DFT results

Ge(100)-(2×1), with one H on each dimer atom, reaction Ge-H* + MgCp2 → Ge-C5H5* + MgH(C5H5) (ligand's swap with surface hydrogen), 1.28 nm² cell / r²SCAN+rVV10 / bond distance of the new Ge-C bond in the product state: 2.04 angstrom